substitutional carbon complex at sites B(0,-1), B(0,0), B(1,0), N(-1,-2), N(0,-1) and N(0,-2) in hexagonal boron nitride
functional: PBE
Huang–Rhys vibronic coupling parameter S: 1.80
change in permanent dipole moment Δμ: 12.2 D
triplet energy ET: 1.43 eV